Simulation summary

1. SiCO4 in Cmmm, at 2 GPa: HSE06@PBE theoretical energy gap 4.34 eV